{"compound": "Al3GaB2As5P", "space_group": "No. 8", "method": "HSE03", "remark": "doubtful: it includes the strain energy of another functional's geometry", "mixing enthalpy with respect to Cm GaAl3B2P6 and Cm GaAl3B2As6 [meV atom⁻¹]": 20.96}